DFT results

[r²SCAN] BaBiO2I in Cmcm, (130) surface, ending in BaBiO2I over BaBiO2I: directionally averaged tensile surface stress = 0.3 N/m
[r²SCAN] tetragonal CeCoIn5 in P4/mmm, #123, (112) surface, terminated by 2 In, with CeCoIn beneath: directionally averaged tensile surface stress = 1.2 N/m
[r²SCAN] orthorhombic ordered Mg0.25Zn0.75O in Pmn2_1, #31, (110) surface, ZnO-terminated, with ZnO, ZnO and MgO beneath: directionally averaged tensile surface stress = -1.0 N/m
[r²SCAN] orthorhombic Au2InSn in Pmmn, #59, (011) surface, In-terminated, with 2 Au beneath: directionally averaged tensile surface stress = 1.4 N/m
[r²SCAN] DySe in Fm-3m, (111) surface, ending in half a plane of Se over Dy: directionally averaged tensile surface stress = 1.4 N/m
[r²SCAN+rVV10] orthorhombic ordered Sb2Se1.5S1.5 in Pmc2_1, #26, (010) surface, S-terminated, with Sb, Se, Se and Sb beneath: directionally averaged tensile surface stress = 0.7 N/m
[r²SCAN] orthorhombic Cu2GeTeS2 in Imm2, #44, (010) surface, Cu-terminated, with S beneath: directionally averaged tensile surface stress = -1.0 N/m
[r²SCAN] trigonal Zr6CO in P-31c, #163, (0001) surface, terminated by half a layer of O, with 3 Zr beneath: directionally averaged tensile surface stress = 1.2 N/m
[r²SCAN+rVV10] Ge2TeSe in Pmc21, (110) surface, ending in Ge2TeSe over Ge2TeSe: directionally averaged tensile surface stress = -0.1 N/m
[r²SCAN+rVV10] rhombohedral TlTmS2 in R-3m, #166, (10-14) surface, S-terminated, with TlTm beneath (remark: 4f levels left out): directionally averaged tensile surface stress = 0.5 N/m
[r²SCAN] Heusler Co2VSi, (110) surface, Co2VSi-terminated, with Co2VSi beneath: directionally averaged tensile surface stress = 3.7 N/m
[r²SCAN] orthorhombic barium metaniobate in Pmma, #51, (100) surface, terminated by half a layer of BaO, with O beneath: directionally averaged tensile surface stress = 0.7 N/m